First-principles data

We ran r2SCAN on BaCaAu2Ge2 (P-3m1) and found that its density is 7.95 g/cm³, its signed distance to the hull of all other phases (positive above) is 39 meV atom⁻¹, its E_coh per atom is 3.85 eV atom⁻¹ and its D(E_F) is 0.41 per eV per atom.
When B1 Ca1 H1 O3 (P21, no. 4) is calculated with r2SCAN+rVV10, the density is 2.62 g/cm³, the signed distance to the hull of all other phases (positive above) is 9 meV atom⁻¹ and the E_coh per atom is 5.84 eV atom⁻¹.
When Cr5SBr8 (C2/m) is calculated with r2SCAN, the density is 4.11 g/cm³, the signed distance to the hull of all other phases (positive above) is 35 meV atom⁻¹ and the E_coh per atom is 3.18 eV atom⁻¹.
We ran r2SCAN on Cs2Co2O5 (Cmce) and found that its density is 4.14 g/cm³, its signed distance to the hull of all other phases (positive above) is 79 meV atom⁻¹ and its E_coh per atom is 4.11 eV atom⁻¹.
We ran r2SCAN on Cu1 O2 Pb1 (Imma, no. 74) and found that its density is 8.87 g/cm³ and its E_coh per atom is 4.07 eV atom⁻¹.
When Nb2 Os3 Ti1 (P4/mmm, no. 123) is calculated with r2SCAN, the density is 14.34 g/cm³, the signed distance to the hull of all other phases (positive above) is 42 meV atom⁻¹, the E_coh per atom is 7.38 eV atom⁻¹ and the D(E_F) is 0.80 per eV per atom.
When F6 Mn1 U1 (P21/m, no. 11) is calculated with r2SCAN+U, the density is 6.86 g/cm³.
When C1 S1 Ti1 V1 (P-3m1, no. 164) is calculated with r2SCAN, the density is 5.00 g/cm³, the signed distance to the hull of all other phases (positive above) is 63 meV atom⁻¹, the E_coh per atom is 6.11 eV atom⁻¹ and the D(E_F) is 0.49 per eV per atom.
When LiBeBr3 (Cmc21) is calculated with PBE, the density is 3.18 g/cm³, the signed distance to the hull of all other phases (positive above) is 38 meV atom⁻¹ and the E_coh per atom is 3.11 eV atom⁻¹.
When Heusler Ru2FeSi is calculated with r2SCAN+rVV10, the density is 9.45 g/cm³, the signed distance to the hull of all other phases (positive above) is -125 meV atom⁻¹, the E_coh per atom is 6.24 eV atom⁻¹ and the D(E_F) is 0.51 per eV per atom.
When Ba2Ta4Se5S3 (Cm) is calculated with r2SCAN+rVV10, the density is 7.50 g/cm³, the signed distance to the hull of all other phases (positive above) is 26 meV atom⁻¹ and the E_coh per atom is 5.76 eV atom⁻¹.
When K1 Mg2 P3 Zn2 (R-3m, no. 166) is calculated with LAK, the density is 2.96 g/cm³ and the signed distance to the hull of all other phases (positive above) is -35 meV atom⁻¹.
When SbAs3TeS5 (P21) is calculated with r2SCAN+rVV10, the density is 4.08 g/cm³, the signed distance to the hull of all other phases (positive above) is 31 meV atom⁻¹ and the E_coh per atom is 3.14 eV atom⁻¹.
When F5 Pd2 (C2, no. 5) is calculated with r2SCAN, the density is 5.48 g/cm³, the signed distance to the hull of all other phases (positive above) is 44 meV atom⁻¹ and the E_coh per atom is 3.21 eV atom⁻¹.
When Gd2NiAs2 (P63/mmc) is calculated with r2SCAN, the density is 8.20 g/cm³, the signed distance to the hull of all other phases (positive above) is 29 meV atom⁻¹, the E_coh per atom is 5.06 eV atom⁻¹ and the D(E_F) is 0.24 per eV per atom.
We ran r2SCAN on Au1 La2 Tl1 (P4/mmm, no. 123) and found that its density is 9.71 g/cm³, its E_coh per atom is 4.02 eV atom⁻¹ and its D(E_F) is 0.955 per eV per atom.
When barium monogermanide (BaGe) (Cmcm, no. 63) is calculated with PBE, the density is 5.20 g/cm³, the signed distance to the hull of all other phases (positive above) is -34 meV atom⁻¹, the E_coh per atom is 3.42 eV atom⁻¹ and the D(E_F) is 0.31 per eV per atom.
When Ga2 Ru1 (Fddd, no. 70) is calculated with r2SCAN, the density is 9.51 g/cm³ and the E_coh per atom is 4.43 eV atom⁻¹.
We ran r2SCAN+rVV10 on Ca1 Ge3 O9 Ti1 (P-6c2, no. 188) and found that its density is 3.94 g/cm³, its signed distance to the hull of all other phases (positive above) is 121 meV atom⁻¹ and its E_coh per atom is 5.57 eV atom⁻¹.
We ran r2SCAN on In4 P3 Sb1 (I-42m, no. 121) and found that its density is 5.02 g/cm³ and its E_coh per atom is 3.10 eV atom⁻¹.
When Hf1 O3 Ra1 (Pm-3m, no. 221) is calculated with PBEsol, the density is 10.17 g/cm³.
We ran r2SCAN on LiCoPdF6 (P42nm) and found that its density is 4.56 g/cm³, its signed distance to the hull of all other phases (positive above) is 20 meV atom⁻¹ and its E_coh per atom is 3.90 eV atom⁻¹.
We ran r2SCAN+rVV10 on BaRuSi (P4/nmm) and found that its density is 5.11 g/cm³, its E_coh per atom is 5.19 eV atom⁻¹ and its D(E_F) is 0.54 per eV per atom.
We ran r2SCAN+rVV10 on I2 Te1 Th2 (R-3m, no. 166) and found that its density is 8.09 g/cm³, its E_coh per atom is 4.86 eV atom⁻¹ and its D(E_F) is 0.341 per eV per atom.
We ran PBE on Ca1 S8 Zr4 (F-43m, no. 216) and found that its density is 3.44 g/cm³, its signed distance to the hull of all other phases (positive above) is 80 meV atom⁻¹, its E_coh per atom is 5.56 eV atom⁻¹ and its D(E_F) is 0.57 per eV per atom.
We ran r2SCAN on La1 Rh5 (P6/mmm, no. 191) and found that its density is 10.48 g/cm³, its signed distance to the hull of all other phases (positive above) is 37 meV atom⁻¹, its E_coh per atom is 5.52 eV atom⁻¹ and its D(E_F) is 1.15 per eV per atom.
When Ba7Co2O10 (Cmce) is calculated with r2SCAN, the density is 5.99 g/cm³, the signed distance to the hull of all other phases (positive above) is 18 meV atom⁻¹ and the E_coh per atom is 5.18 eV atom⁻¹.
We ran r2SCAN on B2 C1 Lu1 (P4/mbm, no. 127) and found that its density is 8.47 g/cm³, its signed distance to the hull of all other phases (positive above) is 240 meV atom⁻¹, its E_coh per atom is 6.47 eV atom⁻¹ and its D(E_F) is 0.25 per eV per atom.
We ran r2SCAN on Au1 Bi2 Mn2 Ni1 (P-4m2, no. 115) and found that its density is 10.27 g/cm³, its E_coh per atom is 3.28 eV atom⁻¹ and its D(E_F) is 0.197 per eV per atom.
When Bi1 Mn4 O12 Se3 (P1, no. 1) is calculated with r2SCAN, the density is 5.78 g/cm³, the signed distance to the hull of all other phases (positive above) is 186 meV atom⁻¹ and the E_coh per atom is 4.20 eV atom⁻¹.
When B6 Eu1 Re2 (Immm, no. 71) is calculated with r2SCAN, the density is 10.65 g/cm³, the signed distance to the hull of all other phases (positive above) is 55 meV atom⁻¹, the E_coh per atom is 6.45 eV atom⁻¹ and the D(E_F) is 0.39 per eV per atom.
When SrCaCrTcO6 (P21) is calculated with r2SCAN, the density is 5.40 g/cm³, the signed distance to the hull of all other phases (positive above) is 5 meV atom⁻¹, the E_coh per atom is 5.64 eV atom⁻¹ and the D(E_F) is 0.35 per eV per atom.